Task: estimate the HSE06 result for Rb2In2Se3S (space group Pm, #6).
Answer: energy of formation -0.94 eV per atom

Task: estimate the HSE06 result for LaAuGaAl2 (space group Imm2, #44).
Answer: density of states within about 0.2 eV of the Fermi level 0.211 states/eV per atom

Q: What does PBEsol give for Rb_Cs in Cs2MoCl4Br2 (space group I4/mmm, #139) (site fraction 1/8)?
A: The density of states within about 0.4 eV of the Fermi level is 0.426 states/eV per atom, the spin polarisation near the Fermi level is 99.56 %, the net spin moment of the cell is 8 μB and the largest spin moment on one atom is 1.424 μB.

Q: What does r2SCAN+D3(BJ) give for Sn_Nb in niobium pentoxide (space group P-1, #2) (site fraction 1/8)?
A: The net spin moment of the cell is 1 μB and the largest spin moment on one atom is 0.806 μB.

Q: What does HSE06 give for the (100) surface of V4Cr5 (space group I4/mmm) (8.6 Å film)?
A: The work function is 3.68 eV.

Task: estimate the HSE06 result for a (11-20)-oriented surface of CsPdO6I (space group P312, #149) (10.3 Å thick film).
Answer: calculated band gap 2.13 eV

Task: estimate the HISS result for neutral V_Te (site 5 of 5) in a sheet of Sb4STe5 (20-atom simulation cell) (remark: doubtful).
Answer: ionization potential 4.94 eV

Q: What does r2SCAN give for a (100)-oriented surface of CaHOF (space group Pmn21, #31) (8.8 Å thick film)?
A: The calculated band gap is 4.71 eV.

Task: estimate the TM result for a neutral Hf interstitial in Mg3Hf3Zr (space group P63/m) (28-atom cell, from the pure elements) (remark: doubtful: it includes the strain energy of another functional's geometry).
Answer: defect formation energy 2.20 eV

Task: estimate the DD-RSH-CAM result for ZrP2O6F2 (space group P-3, #147).
Answer: calculated widest gap near the Fermi level 8.612 eV and calculated gap between filled and empty levels 8.612 eV

Q: What does HSE06 give for Sr2CaBN3 (space group P4/mmm, #123)?
A: The energy of formation is -0.96 eV per atom.

Task: estimate the PBEsol result for Ca3Pt4Si2 (space group C2/m, #12).
Answer: bulk modulus 99 GPa

Q: What does r2SCAN give for a (11-20)-oriented surface of CrIr2Pd (space group R-3m, #166) (5.4 Å thick film)?
A: The density of states within about 0.2 eV of the Fermi level is 1.038 states/eV per atom.

Task: estimate the r2SCAN result for an atomically thin sheet of Mo2S2SeTe (space group Pm, #6) (3 layers thick) (remark: doubtful: the gap is so narrow that the bands may be inverted).
Answer: hole mass (harmonic mean over directions) 2.865 m_e

Task: estimate the r2SCAN result for the (10-10) surface of AuRhO2 (space group P63/mmc) (13.3 Å film).
Answer: ionization potential 4.98 eV

Q: What does r2SCAN+SOC give for Ag4Cu (space group P4/mmm, #123)?
A: The density of states within about 0.4 eV of the Fermi level is 0.265 states/eV per atom.

Q: What does HSE06 give for Al_B in silver tetracyanoborate (space group P-43m, #215) (site fraction 1/4) (remark: doubtful: it includes the strain energy of another functional's geometry)?
A: The substitution energy is 0.05 eV.

Q: What does r2SCAN give for Pb2SeTe (space group C2/m, #12)?
A: The energy of formation is -0.58 eV per atom.

Q: What does HSE06 give for the (11-20) surface of Sn4GeTe5 (space group R-3m) (4.4 Å film)?
A: The ionization potential is 4.63 eV.

Q: What does r2SCAN give for Ti4GaGe7 (space group C2)?
A: The lattice constant a is 5.181 Å, the lattice constant b is 5.180 Å and the lattice constant c is 14.49 Å.

Q: What does HSE06 give for Pb_Bi in BaPd4Bi2 (space group P42/mnm, #136) (site fraction 1/8)?
A: The density of states within about 0.4 eV of the Fermi level is 0.419 states/eV per atom.

Task: estimate the rVV10 result for Hf2ZrSnS8 (space group C2/m).
Answer: energy of formation -1.37 eV per atom

Q: What does PBEsol0 give for neutral V_O (site 7 of 8) in TiGeO4 (space group Cm, #8) (36-atom simulation cell)?
A: The calculated widest gap near the Fermi level is 3.648 eV and the calculated gap between filled and empty levels is 3.648 eV.

Q: What does r2SCAN+rVV10 give for a (10-10)-oriented surface of Ta2Co3Si (space group P63/mmc, #194) (4.2 Å thick film)?
A: The density of states within about 0.2 eV of the Fermi level is 1.181 states/eV per atom.